First-principles data

According to r2SCAN+U, tetragonal BiMg₃₀CoO₃₂ (P4/mmm) has a site moments (Co) of 1.85 μB.
According to r2SCAN meta-GGA, tetragonal K₂PaF₆ (P4₂/mnm) has a site moments (Pa) of 0.79 μB.